Computed values

| Formula | Space group | Case | Theory | Remark | Result | observed |
|---|---|---|---|---|---|---|
| AgInSe2 | P3m1 | - | HSE06 | - | calculated band gap Eg 0.86 eV | AgInSe2 (chalcopyrite, I-42d): band gap = 1.2 eV (direct) |
| strontium zirconium silicide (SrZrSi) | Pmmn | - | r²SCAN | the magnetic order is undecided | magnetic moment per atom 0.04 μB/atom | - |
| orthorhombic GeS | Pnma | - | AFQMC on cohesion (against r²SCAN+rVV10) | - | auxiliary-field quantum Monte Carlo correction to the cohesive energy -0.07 eV per atom | - |
| Cs₄Ag₂TaVS₈ | F222 | - | HSE06 | - | volume 33.3 Å3/atom | - |
| Li₂MgTi₃Sb₂Te₃ | R3m | - | r²SCAN | - | E_form -0.77 eV per atom | - |
| Ta4MnFe2Co3Si2 | Amm2 | - | r²SCAN | - | theoretical density 12.08 g/cc; energy above the convex hull of competing phases 49 meV atom⁻¹; energy of cohesion 6.05 eV per atom; density of states at the Fermi level 0.77 per eV per atom | - |
| lanthanum rhodium selenide (La₅Rh₃Se₂) | R3̄m | (011̄2) surface plane | r²SCAN | - | workfunction 2.30 eV | - |
| WC-type TaAs | - | - | PBEsol | - | E_form -0.61 eV per atom | - |
| molybdenum technetium phosphide (MoTcP₂) | P6̄m2 | - | the RPA on the bulk modulus (on r²SCAN's orbitals) | - | random phase approximation (RPA) bulk modulus B 227 GPa | - |
| technetium zinc silicide (Tc₂ZnSi₃) | C2/c | - | HSE06 | - | calculated band gap Eg 0.79 eV | - |
| As₂TeSe₂ | R3̄m | - | r²SCAN+D4 | - | theoretical density 5.69 g/cc; density of states at the Fermi level 0.021 per eV per atom | - |
| LiV2Mo4N8 | Cmcm | - | PBEsol | - | largest site-resolved magnetic moment 0.71 Bohr magnetons; magnetic polarization J 0.00 T; Fermi-level spin polarization magnitude 0.00 %; ferromagnetic stabilization energy relative to the lowest competing magnetic order -16 meV per magnetic atom | - |